DFT results

Formula  Symmetry  System  Functional  Volume [Å³ per atom]
ordered Ga0.4Al0.6As  C2, No. 5  -  GFN1-xTB (tight binding)  22.6
NaAuC2N2  R-3, No. 148  at p = 10 GPa  r2SCAN  13.6